Calculated properties

DLPNO-CCSD(T)/CBS//B3LYP-D4 plus ωB97M-V/SMD solvation with no outer waters and a literature proton hydration energy predicts that the aqueous equilibrium [MoO2(H3SiO4)(OH)(H2O)2] ⇌ [MoO3(H3SiO4)]⁻ + 2 H2O + H⁺ (ligand, in any protonation state: silicate) (remark: the same calculation in ωB97M-V/SMD missed its lab check; the method's mean absolute error on like measurements is 4.4 log units) has a pKa at 25 °C of -2.2.
r²SCAN gives a Ga atom (bonded to 4 O; 3.56 Å from the defect) at interstitial H (charge +1; as a hydroxyl; nearest metals Ga at 2.5 Å, Ga at 2.7 Å, Ga at 2.8 Å, Ga at 2.8 Å and Ga at 2.8 Å) in amorphous Ga2O3 (remark: such values missed their lab check; a learned potential made the glass) a quadrupole coupling C_Q of ⁷¹Ga of -11.7 MHz and a field-gradient asymmetry η of 0.67.
RPBE predicts that diffusion of the Si self-interstitial along the Σ5 (310)[001] symmetric tilt grain boundary in fluorite NiSi2 (remark: not checked against measurements; the defect's lowest form includes an antisite, and might come apart; a path might leave an antisite behind) has a migration barrier (along [1-30]) of 1.27 eV, a migration barrier in the easiest direction minus the bulk's of 0.12 eV and a migration barrier in the easiest direction minus the bulk's, plus the segregation energy of -2.75 eV.
rev-vdW-DF2 gives the reaction AlH(acac)* → Al(acac)* + H* on Al-terminated RuAl(100) (acac: acetylacetonate) a Al-H distance in the transition state (breaking bond) of 4.08 Å, a magnitude of the transition state's imaginary frequency (rigid slab) of 156 cm-1, a net Bader charge on the adsorbate in the transition state of -2.45 e and a zero-point correction to the forward barrier of -0.10 eV.
r2SCAN with half a core hole gives an O atom (neighbours Ga at 1.84 Å (which has 4 O), Zn at 2.00 Å (4 O), In at 2.11 Å (5 O)) in InGaZnO4 quenched into the amorphous state at 270 K ps⁻¹ (defect-free, melt-quenched sample 1, broadened by 1 eV, energy scale aligned to the experimental peak of ZnO) (remark: such values missed their lab check; a learned potential made the glass) an onset of the O K-edge absorption (where the cross-section reaches 0.25 Mb) of 531.63 eV, a centroid of the O K-edge absorption (over 528 to 548 eV) of 538.91 eV, a peak energy of the O K-edge absorption (1st of 3 peaks) of 535.5 eV, a peak energy of the O K-edge absorption (2nd of 3 peaks) of 538.6 eV and a peak energy of the O K-edge absorption (3rd of 3 peaks) of 544.8 eV.
RPBE//rev-vdW-DF2 gives the reaction CH2C(C)CH2O* → CH2C(C)CHO* + H* on Ru(10-15) an activation barrier from the adsorbed reactant of 0.98 eV.
optB88-vdW//rev-vdW-DF2 predicts that scission of SiCl2I2* into SiClI2* and Cl* on Si-terminated MnP-type RhSi(011) (cell axes ordered b < a < c) (remark: the same calculation in rev-vdW-DF2 missed its lab check; a reactant or product has no intact minimum; further bonds break past the saddle) has an activation barrier from the adsorbed reactant of 0.23 eV and an energy of the transition state relative to the gas-phase reactant of -0.72 eV.
scalar-relativistic r2SCAN gives a homonuclear pair of neutral gold atoms in isolation (lowest electronic state found, unrestricted calculation) a net number of unpaired spins (0.5 Å apart) of 0.00, a net number of unpaired spins (0.6 Å apart) of 0.00, a net number of unpaired spins (0.7 Å apart) of 0.00, a net number of unpaired spins (0.8 Å apart) of 0.00, a net number of unpaired spins (0.9 Å apart) of 0.00 and a net number of unpaired spins (1 Å apart) of 0.00.
transition-state theory on HSE06-D3(BJ)//r2SCAN+rVV10 with a ωB97M-V cluster correction gives the reaction SiH2Cl2(g) → SiH2Cl* + Cl* (dissociative adsorption) at the two atoms of the upper terrace's last dimer (bare Si and bare Si) on stepped silicon (001)-(2×1) surface, rebonded SB edge structure, all other surface sites capped by H (cell cross-section 4.73 nm² parallel to the surface) (remark: r2SCAN+rVV10 missed its lab check on barriers) a log10 of the rate of crossing the barrier in s⁻¹ (from the gas at 1 Torr, per free site, 400 °C) of 3.0, a log10 of the rate of crossing the barrier in s⁻¹ (from the gas at 1 Torr, per free site, 600 °C) of 2.7, a log10 of the rate of crossing the barrier in s⁻¹ (from the gas at 1 Torr, per free site, 800 °C) of 2.5, a log10 of the rate of crossing the barrier in s⁻¹ (from the gas at 1 Torr, per free site, 1000 °C) of 2.4, a log10 of the rate constant of crossing the barrier in s⁻¹ (from the adsorbed state, 400 °C) of 11.0 and a log10 of the rate constant of crossing the barrier in s⁻¹ (from the adsorbed state, 600 °C) of 11.2.
optB86b-vdW gives a bilayer of α-In2Se3 (fourfold side up) on α-In2Se3 (fourfold side down) midway between AbBcA BaCcB and AbBcA CbAaC stacking (at -2% biaxial strain, sites lettered from the bottom, anions in capitals) (remark: not checked against measurements; a layer's own planes slip at some shifts, so it may keep its form only by symmetry; sensitive to the choice of valence shells) an energy relative to AbBcA BaCcB stacking of 20.89 meV per unit cell and an interlayer spacing between the facing atomic planes of 3.118 Å.
r2SCAN + T-matrix and Boltzmann transport predicts that the point defect Sb_Zn in ZnO (net charge +3 per defect, number density 1 x 10^20/cm^3, scattering by free charge carriers excluded) (remark: this method missed its lab check on dopants that give free carriers; the defect's scattering is probably a little low; the change in the bonds probably reaches beyond the atoms calculated) has a mean phonon-defect scattering rate (1.5 THz) of 86 ns⁻¹, a mean phonon-defect scattering rate (2 THz) of 40 ns⁻¹, a mean phonon-defect scattering rate (3 THz) of 110 ns⁻¹ and a mean phonon-defect scattering rate (4 THz) of 93 ns⁻¹.
harmonic transition-state theory on r2SCAN+rVV10//rev-vdW-DF2 predicts that W(110): cyclo[CH2CH2CH2CH2CH]* → cyclo[CH2CH2CH2CHCH]* + H* (remark: the same calculation in rev-vdW-DF2 missed its lab check on barriers) has a log10 of the forward rate constant in s⁻¹ (200 °C) of 11.9, a log10 of the forward rate constant in s⁻¹ (300 °C) of 12.1, a log10 of the forward rate constant in s⁻¹ (400 °C) of 12.3 and a log10 of the backward rate constant in s⁻¹ (300 °C, per site at unit coverages) of 3.7.
LAK predicts that MgCu4In in F-43m (r2SCAN structure) has a mean Fermi velocity of 8.26 ×10⁵ m/s.
one-shot HSE06 on r2SCAN+rVV10 orbitals and geometries gives a free-standing (112) film of 8 cation layers cut from tetragonal (P42/nmc) HfO2 (indexed on a 3.6 × 3.6 × 5.2 Å cell, with 5 H2O taken up on each face per 36 Å² cell) (remark: not checked against measurements; the film left that phase as it relaxed, and what it became depends on the search; some molecules are loosely bound and turn easily; sensitive to the arrangement of H; the k-mesh can miss a band edge) an ionisation energy (mean of both faces) of 6.51 eV, an electron affinity (mean of both faces) of 0.62 eV and a calculated band gap (counting any surface states) of 5.89 eV.
ωB97M-V//ωB97X-D3(BJ) gives the gas-phase DI channel e⁻ + GeClBr2 → 2e⁻ + GeClBr⁺ + Br (remark: not checked against measurements) a thermochemical threshold energy at 0 K of 11.18 eV.
optB88-vdW//r2SCAN+rVV10 gives the reaction [C5H7O2]* + Hf(NMe2)4 → NMe2* + [C5H7O2]Hf(NMe2)3* (Hf(NMe2)4 = tetrakis(dimethylamido)hafnium) at a full inhibitor layer of acetylacetone (enol) (bound by Hacac + OH* → C5H7O2* + H2O; 3.6 per nm²), less one molecule per cell, on amorphous Al2O3 with 7.2 OH per nm² (1.11 nm² cell) (remark: not checked against measurements; an unconfirmed saddle; one patch of a glass that a learned potential made; the slab has a lower form) a transition-state energy (relative to the separated reactants) of 1.34 eV and an activation barrier (from the adsorbed state) of 2.41 eV.